Relaxed structures from a DFT study of these cases:
- an O vacancy near the interface of amorphous Al2O3 on amorphous InGaZn4O7
- an O vacancy with added H near the interface of amorphous Al2O3 on amorphous InGaZn4O7

They can include metastable forms and reference structures, such as a clean host or a free molecule. Learned potentials proposed many of the starting structures, and made any amorphous part.

A periodic cell (Al52Ga11In11O154Zn44, charge +2), relaxed in r2SCAN:
272
Lattice="11 0 0 0 11 0 0 0 25.5228" pbc="T T T"
Al 3.706 1.398 0.142
O 2.314 0.381 0.174
Zn 4.076 4.366 0.22
O 8.539 7.66 0.221
Ga 6.755 0.571 0.526
Al 10.634 4.34 0.521
Zn 10.491 7.561 0.532
Zn 5.139 8.892 0.509
In 7.343 5.7 0.576
O 3.242 8.833 0.73
O 7.098 9.789 0.671
O 5.89 4.168 0.791
O 8.897 4.134 0.866
O 3.177 5.751 1.225
Zn 8.822 2.237 1.253
O 5.947 7.322 1.359
O 10.545 1.462 1.801
O 4.039 1.893 1.8
O 0.801 7.571 2.039
O 7.092 1.496 2.123
O 0.156 4.44 2.247
In 7.746 8.318 2.171
Zn 1.583 5.76 2.381
Zn 4.566 6.509 2.417
In 5.646 3.11 2.531
Zn 2.4 8.805 2.518
O 8.125 6.233 2.551
Zn 10.768 10.82 2.78
O 9.581 9.228 2.99
Ga 3.101 0.881 3.083
O 1.748 10.584 3.083
Zn 0.454 2.686 3.157
O 4.796 4.869 3.455
In 9.143 4.823 3.595
Zn 10.721 7.755 3.648
O 3.828 7.911 3.604
O 7.026 9.532 3.688
Zn 6.524 0.562 3.818
O 4.554 10.979 3.775
O 2.255 2.364 3.887
O 1.973 5.521 4.401
Zn 5.263 9.002 4.415
O 5.732 2.392 4.478
Ga 8.746 9.935 4.639
O 10.269 3.352 4.685
O 10.373 0.104 4.775
In 3.339 3.908 4.798
Zn 5.818 5.709 4.879
O 10 6.329 4.917
O 1.056 8.381 4.93
Zn 2.718 7.282 5.094
O 7.671 4.951 5.25
Zn 1.169 10.352 5.19
O 7.787 0.356 5.399
Zn 4.478 0.617 5.641
O 6.45 7.344 5.591
In 0.411 4.879 5.721
Zn 9.509 1.521 5.91
Ga 8.218 6.815 5.931
O 9.023 8.601 5.884
O 2.608 0.316 6.119
O 4.73 4.578 6.147
In 6.585 3.242 6.231
O 5.06 9.741 6.211
O 1.885 3.636 6.639
In 10.871 8.022 6.68
O 3.366 7.672 6.856
Zn 6.708 10.736 6.913
Zn 1.633 1.671 6.966
O 5.535 1.425 7.091
O 8.305 2.425 7.17
Zn 5.48 8.096 7.233
Zn 3.059 9.625 7.268
O 0.596 6.185 7.438
O 0.966 9.569 7.422
O 10.822 1.521 7.545
O 8.776 6.803 7.766
Zn 4.734 5.059 8.019
O 6.306 3.979 8.26
Zn 2.415 6.816 8.251
O 6.812 9.498 8.383
Zn 9.77 2.867 8.527
Ga 2.015 3.851 8.516
Zn 0.138 10.873 8.542
Zn 4.295 1.189 8.564
O 5.634 6.702 8.557
Zn 7.045 2.27 8.789
O 2.635 2.146 8.88
Zn 7.332 5.575 8.883
O 3.927 10.293 8.901
Zn 10.237 5.725 8.964
O 3.147 5.14 9.146
In 8.394 8.43 9.206
O 0.433 4.024 9.397
O 8.825 4.421 9.373
O 9.616 10.103 9.597
O 2.21 7.752 9.869
O 5.745 1.317 9.952
Zn 5.702 10.143 9.994
O 8.644 1.974 10.07
O 1.242 0 10.182
O 10.288 7.146 10.348
Zn 5.532 7.223 10.409
O 7.515 7.023 10.467
In 2.874 9.587 10.608
Ga 8.583 0.274 10.699
In 2.192 1.712 10.979
Ga 8.442 3.609 11.104
Ga 0.971 7.244 11.092
Zn 3.442 5.097 11.209
O 4.742 8.789 11.217
O 7.264 10.151 11.18
O 6.619 3.818 11.323
Zn 10.923 10.104 11.272
Ga 5.426 2.401 11.388
Zn 0.407 4.319 11.369
O 3.732 3.169 11.542
O 3.461 0.257 11.788
Zn 8.864 6.868 11.847
O 9.622 4.844 11.854
O 1.656 5.742 12.025
O 4.91 6.098 11.955
O 0.622 2.536 12.11
O 0.98 8.78 12.093
O 9.654 0.171 12.215
Zn 6.402 5.182 12.738
O 8.432 2.514 12.893
Zn 4.705 7.817 12.974
Zn 7.642 9.754 12.998
O 5.59 1.536 13.12
Ga 10.119 1.785 13.063
Al 4.033 0.506 13.406
O 8.951 8.345 13.359
O 7.949 6.027 13.567
Zn 10.846 8.566 13.705
Zn 9.665 5.155 13.781
O 2.958 7.522 13.831
Zn 4.225 3.227 13.956
Al 1.966 6.052 13.978
O 6.272 8.41 14.048
Ga 7.08 2.299 14.137
O 3.058 1.665 14.185
Zn 1.419 2.676 14.178
O 2.647 4.4 14.201
O 0.193 6.639 14.238
O 6.138 3.957 14.291
O 0.089 1.159 14.421
O 4.136 9.995 14.363
O 10.544 3.686 14.487
Al 7.7 7.456 14.633
O 7.128 10.747 14.63
O 1.154 9.566 14.83
Al 2.787 8.89 14.922
Al 5.714 9.788 15.244
Al 0.269 10.911 15.56
O 7.848 1.916 15.833
Al 5.88 4.804 15.928
O 4.331 5.675 15.938
Al 8.073 0.181 16.043
O 1.845 5.991 15.993
O 6.805 6.448 15.964
O 9.609 10.299 15.958
O 4.507 3.212 16.072
Al 2.961 4.377 16.083
Al 0.237 6.697 16.056
O 8.918 7.631 16.064
Al 10.729 3.827 16.203
O 1.442 3.224 16.31
O 5.274 0.199 16.569
O 10.094 5.471 16.605
O 3.122 8.366 16.568
O 6.251 8.938 16.702
O 7.428 4.322 16.899
Al 8.322 5.916 16.855
Al 9.678 8.895 17.036
O 0.776 0.483 17.07
Al 4.796 1.82 17.086
O 0.303 8.178 17.065
Al 3.44 6.48 17.306
O 9.796 3.077 17.437
Al 1.546 1.914 17.52
Al 7.955 2.706 17.51
Al 6.3 7.533 17.774
O 7.668 10.948 17.764
O 3.237 1.546 17.94
O 3.069 4.691 17.862
Al 1.891 8.612 17.852
Al 5.998 10.269 17.999
O 6.146 2.457 18.143
O 4.967 6.549 18.37
O 7.754 6.623 18.406
O 2.394 7.131 18.607
O 9.429 9.395 18.712
O 2.264 10.014 18.813
O 1.037 2.82 18.973
O 8.77 1.84 19.11
O 5.867 8.822 19.098
Al 8.84 0.08 19.233
Al 3.332 0.352 19.25
Al 10.16 3 19.231
Al 2.436 4.046 19.307
O 5.092 0.195 19.352
Al 5.652 3.163 19.663
O 9.128 4.354 19.975
O 6.343 4.788 20
Al 8.029 5.741 19.964
O 0.697 8.325 20.032
O 3.869 3.174 20.07
O 1.213 5.139 20.069
Al 5.076 6.027 20.058
Al 9.982 8.502 20.118
O 10.781 0.146 20.318
Al 2.015 6.898 20.323
Al 1.281 10.018 20.411
O 9.17 7.035 20.503
Al 4.93 8.724 20.613
O 7.713 10.752 20.584
O 3.521 5.728 20.733
O 2.482 0.39 20.799
Al 6.097 0.412 20.94
O 3.19 8.435 20.967
O 5.868 2.163 21.097
O 10.61 2.904 21.155
O 5.7 7.22 21.264
Al 0.821 4.225 21.474
Al 10.846 1.236 21.746
O 9.554 9.187 21.7
O 5.234 10.042 21.706
Al 9.215 4.157 21.824
Al 4.2 2.755 21.858
O 7.999 5.572 21.95
O 1.716 6.7 22.148
O 2.348 3.627 22.205
Al 8.901 7.27 22.254
O 1.149 9.73 22.301
Al 8.366 10.412 22.258
O 9.3 0.989 22.514
Al 2.466 0.294 22.576
O 4.895 4.285 22.601
O 10.687 4.914 22.628
Al 3.31 5.491 22.553
Al 2.581 8.309 22.699
O 4.008 1.231 22.79
O 6.826 0.4 22.916
O 7.905 3.353 22.878
Al 6.651 4.678 22.872
O 1.125 1.405 23.026
O 7.539 8.009 23.024
Al 5.822 7.42 23.165
O 4.016 7.054 23.341
Al 7.973 1.685 23.437
O 10.3 7.498 23.352
Al 10.612 9.302 23.397
Al 5.089 10.65 23.44
Al 0.628 6.292 23.645
O 3.257 9.93 23.577
O 8.929 9.926 23.941
Al 1.824 3.32 23.996
O 2.212 5.168 24.063
O 6.415 5.907 24.112
O 5.763 8.996 24.18
O 1.688 7.962 24.31
Al 7.71 8.886 24.644
O 3.292 2.885 24.865
O 0.333 9.998 24.949
O 5.132 0.481 25.144
O 8.008 1.55 25.149
O 0.433 3.053 25.093
Al 2.122 9.672 25.092
Zn 2.997 6.896 25.234
O 10.992 5.862 25.297
Zn 0.443 1.022 25.443

A periodic cell (Al52Ga11In11O154Zn44), relaxed in r2SCAN:
272
Lattice="11 0 0 0 11 0 0 0 25.5228" pbc="T T T"
Al 3.626 1.325 0.036
Zn 3.691 4.412 0.005
O 5.699 3.928 0.172
O 8.577 7.7 0.177
Zn 0.553 1.341 0.265
O 8.918 4.251 0.37
Zn 2.217 6.957 0.408
Zn 10.531 7.865 0.446
Zn 5.064 8.677 0.369
Al 10.666 4.479 0.467
Ga 6.669 0.466 0.576
In 7.512 5.806 0.577
O 7.03 9.694 0.617
O 3.184 8.869 0.779
O 5.953 7.218 1.327
Zn 8.65 2.503 1.391
O 3.09 5.605 1.383
O 3.915 1.85 1.7
O 10.441 1.501 1.85
O 6.859 1.44 2.135
O 0.922 7.531 2.066
O 0.13 4.375 2.178
In 7.737 8.32 2.161
In 5.586 3.127 2.346
Zn 4.527 6.497 2.394
Zn 1.505 5.617 2.608
O 8.285 6.291 2.559
Zn 2.403 8.872 2.646
Zn 10.701 10.825 2.785
O 9.579 9.205 2.971
O 1.68 10.642 3.022
Ga 3.05 0.916 3.088
Zn 0.33 2.716 3.229
O 4.885 4.846 3.356
In 8.639 4.417 3.579
Zn 10.629 7.626 3.584
O 3.838 7.881 3.621
O 6.999 9.56 3.643
Zn 6.372 0.578 3.838
O 4.452 10.935 3.767
O 2.185 2.38 3.866
Zn 5.286 8.962 4.441
O 5.356 2.448 4.483
O 2.005 5.462 4.496
Ga 8.681 9.966 4.621
O 10.299 0.106 4.773
O 10.241 3.289 4.814
In 3.41 3.801 4.787
Zn 5.774 5.742 4.862
O 1.021 8.368 4.852
O 9.954 6.344 4.997
Zn 2.687 7.269 5.107
Zn 1.062 10.325 5.228
O 7.692 0.416 5.341
O 7.575 4.974 5.386
O 6.414 7.391 5.545
Zn 4.377 0.604 5.641
In 0.35 4.835 5.713
Zn 9.468 1.586 5.882
Ga 8.194 6.824 5.886
O 8.94 8.656 5.888
O 2.518 0.279 6.14
O 4.679 4.681 6.137
In 6.457 3.234 6.233
O 5.059 9.776 6.203
O 1.873 3.593 6.648
In 10.805 7.954 6.589
O 3.336 7.713 6.854
Zn 6.675 10.795 6.907
Zn 1.549 1.663 6.97
O 5.449 1.447 7.083
O 8.211 2.415 7.162
Zn 5.431 8.145 7.226
Zn 2.954 9.626 7.331
O 0.611 6.163 7.412
O 0.856 9.523 7.405
O 10.751 1.477 7.574
O 8.768 6.838 7.737
Zn 4.713 5.125 8.017
Zn 2.377 6.804 8.225
O 6.258 4.01 8.269
O 6.78 9.593 8.414
Zn 9.721 2.85 8.517
Ga 2.002 3.838 8.508
O 5.643 6.758 8.541
Zn 4.252 1.182 8.577
Zn 0.098 10.83 8.601
Zn 7.01 2.299 8.793
Zn 7.336 5.606 8.832
O 2.596 2.129 8.903
Zn 10.269 5.716 8.919
O 3.89 10.296 8.922
O 3.134 5.125 9.145
In 8.382 8.48 9.112
O 8.825 4.452 9.338
O 0.426 4.008 9.406
O 9.557 10.117 9.664
O 2.384 7.716 9.866
O 5.699 1.377 9.952
O 8.594 2.024 10.069
Zn 5.72 10.217 10.057
O 10.457 7.136 10.24
O 1.187 10.962 10.238
O 7.558 7.076 10.42
Zn 5.56 7.286 10.394
In 2.866 9.607 10.666
Ga 8.592 0.346 10.792
In 2.153 1.699 10.969
Ga 8.445 3.671 11.086
Ga 1.093 7.256 11.055
Zn 3.479 5.12 11.2
O 4.782 8.841 11.248
O 7.206 10.338 11.324
Ga 5.425 2.475 11.382
O 6.625 3.895 11.351
Zn 0.421 4.395 11.359
Zn 10.815 9.973 11.375
O 3.728 3.201 11.579
Zn 9.004 6.945 11.717
O 3.474 0.311 11.815
O 9.62 4.935 11.833
O 4.95 6.141 11.939
O 1.204 8.805 12.046
O 1.71 5.766 12.056
O 9.79 0.39 12.181
O 0.724 2.651 12.151
Zn 6.487 5.308 12.748
O 9.404 8.624 12.669
O 8.463 2.632 12.873
Zn 4.732 7.841 12.968
Zn 7.754 9.58 13.003
O 5.629 1.613 13.12
Ga 10.183 1.958 13.106
Al 4.106 0.541 13.412
O 8.01 6.22 13.608
Zn 0.025 8.597 13.687
Zn 9.686 5.285 13.776
O 3.014 7.531 13.884
Zn 4.266 3.284 13.97
Al 2 6.076 14.013
Ga 7.096 2.426 14.079
Zn 1.545 2.692 14.147
O 6.334 8.317 14.102
O 0.233 6.678 14.241
O 3.172 1.671 14.286
O 6.152 4.07 14.304
O 2.68 4.427 14.255
O 4.22 9.991 14.328
O 0.178 1.256 14.436
O 10.549 3.731 14.373
O 7.209 10.634 14.589
Al 7.579 7.316 14.945
Al 2.857 8.926 14.937
O 1.239 9.637 14.851
Al 5.784 9.766 15.229
Al 0.363 0.008 15.573
O 7.775 1.894 15.731
Al 8.132 0.192 15.947
O 9.028 7.823 15.862
Al 5.861 4.763 16.018
O 4.335 5.699 16
O 1.833 6.029 16.032
O 9.706 10.416 15.953
O 4.542 3.251 16.125
Al 10.719 3.758 16.094
Al 0.185 6.708 16.063
Al 2.949 4.417 16.151
O 6.846 6.356 16.218
O 1.448 3.269 16.328
O 5.286 0.172 16.549
O 10.067 5.412 16.538
O 3.176 8.424 16.591
O 6.364 8.931 16.686
O 7.348 4.141 16.954
Al 9.72 8.97 16.979
O 0.859 0.546 17.098
Al 4.77 1.794 17.078
O 0.318 8.193 17.082
O 9.802 2.837 17.222
Al 8.454 5.438 17.409
Al 3.459 6.509 17.368
Al 7.897 2.515 17.495
Al 1.537 2.016 17.608
O 7.729 0.077 17.71
Al 6.376 7.499 17.768
Al 1.912 8.668 17.83
O 3.069 4.716 17.942
O 3.231 1.569 17.965
Al 6.065 10.284 17.964
O 6.115 2.329 18.17
O 4.986 6.596 18.407
O 7.758 6.663 18.512
O 2.401 7.208 18.631
O 9.477 9.476 18.677
O 2.213 10.047 18.846
Al 10.105 3.126 19.043
O 9.148 4.64 19.01
O 8.725 1.957 19.132
O 0.96 2.914 19.05
O 5.963 8.851 19.062
Al 8.927 0.182 19.235
O 5.082 0.156 19.332
Al 3.325 0.357 19.258
Al 2.582 4.241 19.53
Al 5.727 3.097 19.688
O 6.431 4.704 19.964
Al 8.148 5.699 20.024
Al 5.185 5.949 20.036
O 3.943 3.091 20.115
O 1.151 5.302 20.057
Al 9.985 8.552 20.089
O 10.691 0.329 20.249
O 0.716 8.434 20.166
Al 2.007 7.002 20.342
Al 1.182 10.169 20.431
O 9.287 7.051 20.455
O 3.587 5.563 20.633
Al 5.033 8.654 20.559
O 7.757 10.82 20.555
O 2.465 0.42 20.806
Al 6.106 0.354 20.867
O 3.307 8.329 20.987
O 5.931 2.086 21.131
O 10.287 3.155 21.167
O 5.859 7.16 21.159
Al 0.664 4.367 21.418
Al 10.757 1.409 21.7
O 9.56 9.258 21.653
O 5.313 9.981 21.662
O 8.351 5.44 21.841
Al 4.295 2.622 21.86
O 2.238 3.753 22.038
O 1.843 6.62 22.143
Al 9.027 7.16 22.207
Al 8.389 10.466 22.231
O 0.943 10.107 22.372
Al 9.175 4.082 22.48
Al 3.321 5.334 22.525
Al 2.367 0.316 22.602
O 9.266 1.098 22.56
O 3.99 1.132 22.78
O 4.79 4.067 22.825
Al 2.976 8.049 22.769
O 1.101 1.657 22.888
O 10.796 4.831 22.904
O 6.844 0.328 22.995
O 7.667 7.899 22.99
Al 5.992 7.22 23.058
O 4.232 6.822 23.157
O 10.445 7.478 23.229
O 7.738 3.316 23.311
Al 10.589 9.299 23.352
Al 5.091 10.55 23.399
O 3.265 9.813 23.486
Al 7.954 1.583 23.634
Al 0.797 6.326 23.675
Al 1.693 3.26 23.809
Al 6.199 4.191 23.942
O 8.937 9.936 23.908
O 2.288 5.075 24.085
O 6.589 5.869 24.129
O 5.791 8.86 24.082
O 1.932 7.821 24.247
Al 7.708 8.855 24.579
O 3.109 2.754 24.753
Al 2.098 9.557 25.008
O 5.066 0.38 25.113
O 0.401 3.141 25.067
O 0.28 9.496 25.073
O 8.021 1.444 25.34
O 2.159 0.337 25.404
O 0.208 6.058 25.392

A periodic cell (Al52Ga11In11O154Zn44, charge +1, net moment 1 μB), relaxed in r2SCAN:
272
Lattice="11 0 0 0 11 0 0 0 25.5228" pbc="T T T"
Zn 0.553 1.333 0.24
O 5.693 3.95 0.175
O 8.535 7.672 0.188
Zn 5.035 8.695 0.346
Zn 2.196 6.964 0.421
Zn 10.497 7.869 0.441
O 8.865 4.214 0.536
Al 10.619 4.487 0.523
Ga 6.658 0.47 0.568
In 7.412 5.783 0.571
O 7.015 9.7 0.611
O 3.163 8.874 0.77
Zn 8.703 2.39 1.292
O 5.904 7.239 1.308
O 3.052 5.595 1.395
O 3.911 1.807 1.672
O 10.458 1.506 1.857
O 6.92 1.521 2.102
O 0.933 7.537 2.086
In 7.71 8.319 2.141
In 5.513 3.116 2.288
O 0.028 4.429 2.275
Zn 4.495 6.512 2.388
Zn 1.492 5.64 2.641
O 8.108 6.241 2.563
Zn 2.425 8.88 2.637
Zn 10.728 10.807 2.768
O 9.584 9.2 2.916
O 1.693 10.64 3.019
Ga 3.061 0.904 3.087
Zn 0.371 2.692 3.242
O 4.909 4.853 3.309
Zn 10.683 7.714 3.634
O 3.845 7.901 3.627
O 7.007 9.595 3.608
In 8.986 4.699 3.68
Zn 6.392 0.648 3.844
O 2.227 2.399 3.845
O 4.481 10.969 3.779
O 5.465 2.487 4.416
Zn 5.319 8.966 4.434
O 2.058 5.466 4.504
Ga 8.683 9.975 4.574
O 10.308 0.103 4.748
O 10.29 3.288 4.822
In 3.46 3.807 4.782
Zn 5.847 5.727 4.789
O 10.003 6.258 4.887
O 1.021 8.361 4.934
Zn 2.711 7.291 5.125
O 7.72 0.416 5.336
Zn 1.039 10.319 5.283
O 7.638 4.988 5.367
O 6.417 7.386 5.532
Zn 4.372 0.547 5.667
O 9.003 8.598 5.747
In 0.441 4.83 5.753
Zn 9.488 1.565 5.896
Ga 8.186 6.848 5.904
O 4.746 4.69 6.101
O 2.516 0.261 6.153
In 6.504 3.24 6.217
O 5.113 9.768 6.194
O 1.942 3.588 6.661
In 10.79 7.967 6.686
O 3.352 7.735 6.873
Zn 6.7 10.81 6.912
O 5.447 1.459 7.044
Zn 1.595 1.66 7.016
O 8.232 2.407 7.161
Zn 5.445 8.155 7.233
O 0.638 6.164 7.418
O 0.837 9.56 7.43
Zn 2.923 9.621 7.38
O 10.776 1.496 7.567
O 8.861 6.922 7.715
Zn 4.744 5.128 7.986
O 6.286 4.014 8.25
Zn 2.415 6.796 8.238
O 6.81 9.593 8.407
Zn 9.745 2.863 8.519
Ga 2.043 3.838 8.531
O 5.675 6.757 8.533
Zn 4.286 1.191 8.575
Zn 0.103 10.873 8.639
Zn 7.04 2.317 8.8
O 2.618 2.122 8.909
Zn 7.338 5.602 8.88
Zn 10.296 5.72 8.945
O 3.906 10.306 8.923
O 3.178 5.132 9.139
In 8.399 8.504 9.182
O 8.845 4.466 9.325
O 0.455 4.018 9.406
O 9.576 10.146 9.683
O 5.729 1.383 9.943
O 2.373 7.738 9.857
O 8.62 2.039 10.071
Zn 5.731 10.218 10.055
O 10.455 7.161 10.239
O 1.203 10.979 10.26
O 7.567 7.057 10.424
Zn 5.562 7.283 10.392
In 2.878 9.615 10.678
Ga 8.602 0.366 10.81
In 2.176 1.706 10.992
Ga 8.461 3.676 11.095
Ga 1.093 7.273 11.059
Zn 3.489 5.127 11.213
O 4.793 8.839 11.241
O 6.636 3.91 11.327
O 7.235 10.308 11.301
Ga 5.441 2.481 11.378
Zn 0.443 4.395 11.372
Zn 10.83 10.003 11.411
O 3.742 3.206 11.566
Zn 9.01 6.943 11.739
O 3.511 0.316 11.805
O 9.639 4.941 11.827
O 4.96 6.147 11.937
O 1.72 5.778 12.047
O 1.215 8.817 12.053
O 9.786 0.407 12.206
O 0.735 2.655 12.159
Zn 6.491 5.305 12.748
O 9.413 8.632 12.665
O 8.459 2.643 12.867
Zn 4.737 7.844 12.972
Zn 7.761 9.583 13.009
O 5.648 1.612 13.107
Ga 10.187 1.981 13.13
Al 4.131 0.538 13.409
O 8.017 6.22 13.6
Zn 0.029 8.592 13.695
Zn 9.691 5.283 13.779
O 3.018 7.531 13.885
Zn 4.271 3.288 13.976
Al 2.003 6.078 14.022
Ga 7.099 2.43 14.081
O 6.341 8.315 14.1
Zn 1.559 2.677 14.159
O 0.231 6.669 14.236
O 3.191 1.668 14.273
O 6.148 4.071 14.3
O 2.675 4.423 14.25
O 4.226 9.984 14.322
O 0.193 1.25 14.439
O 10.526 3.712 14.371
O 7.205 10.636 14.584
Al 7.582 7.311 14.944
Al 2.86 8.925 14.939
O 1.239 9.631 14.856
Al 5.786 9.761 15.229
Al 0.36 0 15.577
O 7.773 1.894 15.729
Al 8.128 0.192 15.944
O 9.038 7.81 15.854
O 9.7 10.411 15.947
Al 5.855 4.759 16.019
O 4.329 5.696 15.998
O 1.827 6.029 16.027
O 4.537 3.247 16.124
Al 10.708 3.746 16.093
Al 2.944 4.414 16.149
Al 0.173 6.705 16.062
O 6.847 6.349 16.215
O 1.44 3.262 16.322
O 5.28 0.167 16.545
O 10.058 5.401 16.531
O 3.175 8.421 16.594
O 6.372 8.927 16.686
O 7.338 4.132 16.954
Al 9.716 8.965 16.974
O 0.85 0.534 17.105
Al 4.761 1.788 17.077
O 0.314 8.189 17.084
O 9.796 2.823 17.222
Al 8.441 5.434 17.401
Al 3.45 6.508 17.365
Al 7.883 2.507 17.5
Al 1.527 2.008 17.604
O 7.72 0.082 17.706
Al 6.365 7.496 17.769
Al 1.908 8.667 17.83
O 3.059 4.714 17.937
O 3.22 1.565 17.963
Al 6.056 10.283 17.962
O 6.102 2.325 18.176
O 4.975 6.59 18.405
O 7.745 6.656 18.512
O 2.389 7.203 18.631
O 9.463 9.468 18.671
O 2.21 10.042 18.857
O 0.955 2.911 19.048
Al 10.095 3.12 19.037
O 9.136 4.631 19.004
O 8.716 1.951 19.138
O 5.94 8.848 19.056
Al 8.914 0.175 19.227
O 5.069 0.157 19.328
Al 3.311 0.362 19.264
Al 2.558 4.229 19.515
Al 5.703 3.088 19.694
O 6.412 4.695 19.971
Al 8.135 5.689 20.016
Al 5.166 5.941 20.033
O 3.914 3.08 20.115
O 1.136 5.292 20.059
Al 9.974 8.539 20.075
O 10.679 0.315 20.248
O 0.704 8.428 20.171
Al 1.99 6.993 20.34
O 9.285 7.034 20.446
Al 1.171 10.162 20.43
Al 5.002 8.649 20.549
O 7.739 10.802 20.544
O 3.569 5.553 20.637
O 2.445 0.424 20.818
Al 6.09 0.346 20.862
O 3.282 8.316 20.991
O 5.896 2.076 21.142
O 10.275 3.149 21.164
O 5.832 7.159 21.157
Al 0.655 4.357 21.42
O 9.54 9.228 21.65
O 5.274 9.98 21.65
Al 10.739 1.398 21.694
O 8.339 5.437 21.837
Al 4.25 2.613 21.861
O 2.224 3.74 22.057
O 1.817 6.606 22.148
Al 9.012 7.166 22.194
Al 8.369 10.441 22.215
O 0.916 10.108 22.383
O 9.239 1.08 22.533
Al 9.164 4.073 22.456
Al 3.295 5.328 22.521
Al 2.334 0.314 22.616
O 3.953 1.133 22.813
O 4.76 4.053 22.833
Al 2.951 8.035 22.769
O 1.059 1.661 22.915
O 10.786 4.801 22.921
O 6.817 0.311 22.967
Al 5.968 7.217 23.042
O 7.646 7.887 22.986
O 4.209 6.811 23.165
O 10.419 7.464 23.243
O 7.733 3.316 23.316
Al 10.566 9.288 23.351
Al 5.067 10.539 23.384
O 3.242 9.797 23.485
Al 7.921 1.57 23.583
Al 0.769 6.314 23.687
Al 1.645 3.273 23.825
Al 6.18 4.183 23.916
O 8.916 9.92 23.9
O 2.255 5.08 24.097
O 6.567 5.858 24.113
O 5.774 8.859 24.071
O 1.901 7.808 24.254
Al 7.685 8.843 24.571
O 3.064 2.765 24.775
Al 2.072 9.545 24.995
O 5.061 0.377 25.104
O 0.371 3.16 25.125
O 0.253 9.491 25.081
O 8.016 1.393 25.282
O 2.141 0.328 25.372
O 0.157 6.048 25.417
Al 3.608 1.314 25.519
Zn 3.655 4.433 25.509
